First-principles data

AgAs2CuSe4 (Fmm2) was studied in r2SCAN+rVV10, where its interband imaginary permittivity ε″ at 3 eV equals 9.3 and its interband imaginary permittivity ε″ at 5 eV equals 8.2.
Within r2SCAN, HNPa2Te2 (Ibam) is found to have a net magnetization of 0.3 μB/atom.
GeIr2Y6 (Immm) was studied in r2SCAN, where its optical reflectivity R at 450 nm equals 47 %, its optical reflectivity R at 550 nm equals 51 %, its optical reflectivity R at 633 nm equals 52 % and its optical reflectivity R at 650 nm equals 53 %.
Within r2SCAN, AuIr4La2Sb3 (P-4m2) is found to have an average interband contribution to Im(ε) in the 800–2500 nm range of 29.
Ir4LaSi2 (P42/mnm) was studied in r2SCAN, where its shortest Ir–Si bond length equals 2.49 Å and its shortest La–Si bond length equals 2.96 Å.
Within r2SCAN+rVV10, Br4I3Rb8 (C2/m) is found to have an electron population outside the atomic regions per formula unit of 0.49.
Ba2SbZn (Amm2) was studied in r2SCAN+rVV10, where its principal EFG component V_zz at the Zn site equals -1.76 ×10²¹ V/m², its asymmetry parameter η of the Zn EFG tensor equals 0.45, its magnitude of the Zn quadrupole coupling constant equals 5.19 MHz, its highest NQR transition frequency for Zn equals 1.50 MHz, its principal EFG component V_zz at the Sb site equals -11.0 ×10²¹ V/m² and its asymmetry parameter η of the Sb EFG tensor equals 0.52.
Within r2SCAN, TiCrB4 (Immm) is found to have a shortest B–B bond length of 1.73 Å, a shortest Cr–B bond length of 2.33 Å and a shortest Ti–B bond length of 2.33 Å.